Computed values

Compound  Space group  Method  Result
Heusler Ni2NbGa  -  r²SCAN  mean net atomic charge of Ni from Bader analysis -0.60 e; mean net atomic charge of Nb from Bader analysis 1.18 e; mean net atomic charge of Ga from Bader analysis 0.01 e
RaTeO3  P21/m  r²SCAN  mean net atomic charge of Ra from Bader analysis 1.70 e; mean net atomic charge of Te from Bader analysis 2.19 e; mean net atomic charge of O from Bader analysis -1.30 e
Zr4V2Zn3C3  C2/c  r²SCAN  mean net atomic charge of Zr from Bader analysis 1.63 e; mean net atomic charge of V from Bader analysis 1.19 e; mean net atomic charge of Zn from Bader analysis -0.93 e; mean net atomic charge of C from Bader analysis -2.04 e
MgCdS2  R3m  r²SCAN  mean net atomic charge of Mg from Bader analysis 1.68 e; mean net atomic charge of Cd from Bader analysis 0.93 e; mean net atomic charge of S from Bader analysis -1.30 e
Ti3Bi  Pm-3n  r²SCAN  mean net atomic charge of Ti from Bader analysis 0.54 e; mean net atomic charge of Bi from Bader analysis -1.63 e
BaPtBiAs  Cmcm  r²SCAN+rVV10  mean net atomic charge of Ba from Bader analysis 1.31 e; mean net atomic charge of Pt from Bader analysis -0.98 e; mean net atomic charge of Bi from Bader analysis 0.27 e; mean net atomic charge of As from Bader analysis -0.60 e
Ba4BiSbO8  Cmmm  r²SCAN  mean net atomic charge of Ba from Bader analysis 1.55 e; mean net atomic charge of Bi from Bader analysis 1.93 e; mean net atomic charge of Sb from Bader analysis 2.97 e; mean net atomic charge of O from Bader analysis -1.39 e
FeRhPt6  P4/mmm  r²SCAN  mean net atomic charge of Fe from Bader analysis 1.03 e; mean net atomic charge of Rh from Bader analysis 0.28 e; mean net atomic charge of Pt from Bader analysis -0.22 e
NaTl2GaBr4  P2/m  r²SCAN+rVV10  mean net atomic charge of Na from Bader analysis 0.88 e; mean net atomic charge of Tl from Bader analysis 0.66 e; mean net atomic charge of Ga from Bader analysis 0.66 e; mean net atomic charge of Br from Bader analysis -0.72 e
Ba8AgAu5  I-4  r²SCAN  mean net atomic charge of Ba from Bader analysis 1.14 e; mean net atomic charge of Ag from Bader analysis -1.35 e; mean net atomic charge of Au from Bader analysis -1.55 e
BaSrRhO3  C2/m  r²SCAN  mean net atomic charge of Ba from Bader analysis 1.48 e; mean net atomic charge of Sr from Bader analysis 1.57 e; mean net atomic charge of Rh from Bader analysis 0.75 e; mean net atomic charge of O from Bader analysis -1.27 e
Cs4Y3PaS8  R-3m  r²SCAN+rVV10  mean net atomic charge of Cs from Bader analysis 0.75 e; mean net atomic charge of Y from Bader analysis 2.00 e; mean net atomic charge of Pa from Bader analysis 2.16 e; mean net atomic charge of S from Bader analysis -1.39 e